Calculated properties

With r2SCAN meta-GGA, we obtain for LuRuH4 (Ama2) a density of states at the Fermi energy of 0.10 per eV per atom.

With r2SCAN meta-GGA, we obtain for HoAg2In (Fm-3m) a density of states at the Fermi energy of 0.33 per eV per atom.

Calculations on Hf2Ru5InB2 (P4/mbm) with r2SCAN meta-GGA yield a density of states at the Fermi energy of 0.63 per eV per atom.

Calculations on CaSc5Pt6 (Cmmm) with r2SCAN meta-GGA yield a density of states at the Fermi energy of 0.50 per eV per atom.

Calculations on Ni4Rh3Ir4 (Immm) with r2SCAN meta-GGA yield a density of states at the Fermi energy of 1.08 per eV per atom.

With r2SCAN meta-GGA, we obtain for LaAgZnGa2 (I-4m2) a density of states at the Fermi energy of 0.35 per eV per atom.

Calculations on Y11Pt4Ga9 (Cmmm) with r2SCAN meta-GGA yield a density of states at the Fermi energy of 0.48 per eV per atom.

With r2SCAN meta-GGA, we obtain for La5Ni4 (C2/m) a density of states at the Fermi energy of 0.95 per eV per atom.

With r2SCAN meta-GGA, we obtain for NbV2Rh (P42/mmc) a density of states at the Fermi energy of 0.61 per eV per atom.

Calculations on La5Zn2Ga5 (C2/m) with r2SCAN meta-GGA yield a density of states at the Fermi energy of 0.57 per eV per atom.

Calculations on La2PdAu3Zn4 (P-4m2) with r2SCAN meta-GGA yield a density of states at the Fermi energy of 0.62 per eV per atom.

Calculations on Ba2YPd4Sn3 (P-4m2) with r2SCAN meta-GGA yield a density of states at the Fermi energy of 0.52 per eV per atom.

Calculations on La2Mg16In (R3m) with r2SCAN meta-GGA yield a density of states at the Fermi energy of 0.29 per eV per atom.

With r2SCAN meta-GGA, we obtain for Sc3Pt4Al (P4/mmm) a density of states at the Fermi energy of 0.45 per eV per atom.

Calculations on Y2CuGe (P21/m) with r2SCAN meta-GGA yield a density of states at the Fermi energy of 0.49 per eV per atom.

With r2SCAN meta-GGA, we obtain for Rh5Ge3 (Pbam) a density of states at the Fermi energy of 0.61 per eV per atom.

With r2SCAN meta-GGA, we obtain for Nb3MnIr4 (Pmma) a density of states at the Fermi energy of 0.63 per eV per atom.

With r2SCAN+rVV10, we obtain for FeN2Se2 (C2/m) a density of states at the Fermi energy of 0.16 per eV per atom.

With r2SCAN meta-GGA, we obtain for MnGaB (Cmmm) a density of states at the Fermi energy of 0.27 per eV per atom.

Calculations on Y2Co3Ga (P63/mmc) with r2SCAN meta-GGA yield a density of states at the Fermi energy of 0.47 per eV per atom.

With r2SCAN meta-GGA, we obtain for MoRu7 (P-6m2) a density of states at the Fermi energy of 0.75 per eV per atom.

Calculations on Ti3Mo3Ga2 (R32) with r2SCAN meta-GGA yield a density of states at the Fermi energy of 0.92 per eV per atom.

With r2SCAN meta-GGA, we obtain for Hf5Si3N (P63/mcm) a density of states at the Fermi energy of 0.30 per eV per atom.

Calculations on Ti5NiPd4 (P4/mmm) with r2SCAN meta-GGA yield a density of states at the Fermi energy of 0.89 per eV per atom.

Calculations on Ta5WMn4 (P4/mmm) with r2SCAN meta-GGA yield a density of states at the Fermi energy of 0.51 per eV per atom.

Calculations on ordered ZrSn0.5Si0.5Te (P-4m2) with r2SCAN meta-GGA yield a density of states at the Fermi energy of 0.15 per eV per atom.

Calculations on AcCH (C2/m) with r2SCAN meta-GGA yield a density of states at the Fermi energy of 0.30 per eV per atom.

With r2SCAN meta-GGA, we obtain for Ta3Fe8In (P3m1) a density of states at the Fermi energy of 0.64 per eV per atom.

With r2SCAN meta-GGA, we obtain for Ca2Rh2InSn3 (Cm) a density of states at the Fermi energy of 0.39 per eV per atom.

Calculations on Sc2Mn2Ni15 (R-3m) with r2SCAN meta-GGA yield a density of states at the Fermi energy of 0.87 per eV per atom.

Calculations on Ag5Zn3 (Cmmm) with r2SCAN meta-GGA yield a density of states at the Fermi energy of 0.26 per eV per atom.

Calculations on HfTiIr2 (Cmcm) with r2SCAN meta-GGA yield a density of states at the Fermi energy of 0.60 per eV per atom.